Simulation summary

formula, space group, functional, max. polar LO freq. [cm^-1]
sodium hexathiohypodiphosphate (Na4P2S6), C2/m, r2SCAN meta-GGA, 611
BaMnPF, P4/nmm, r²SCAN and HSE06, 365
K2ZnSi2O6, C2221, r2SCAN meta-GGA, 1079
BaLa2MnSe5, I4/mcm, r²SCAN+rVV10 and PBEsol+U, 295
ScGeSbO6, P42nm, r2SCAN meta-GGA, 785
Ba(OH)I·4H2O, P-1, r²SCAN and r²SCAN+rVV10, 3699
iodyl fluoride (IO2F), P212121, r²SCAN and r²SCAN+rVV10, 856
Li2Cu2TeO6, C2/m, r²SCAN and HSE06, 731
SbAsTe3, C2/m, r²SCAN and r²SCAN+rVV10, 191
BaH2SiP4O14, P-1, r2SCAN meta-GGA, 2837
manganochromite (manganese chromite), -, PBEsol+U, 675
scandium tungsten oxide (Sc6WO12), R-3, r2SCAN meta-GGA, 771
melilite-type Sr2ZnGe2OS6, -, r2SCAN meta-GGA, 703
zinc indium aluminum selenide (ZnInAlSe4), I-4, r²SCAN and r²SCAN+rVV10, 401
sodium strontium orthoborate (NaSrBO3), P21/c, r2SCAN meta-GGA, 1365
orthorhombic lithium thioindate, -, r2SCAN meta-GGA, 410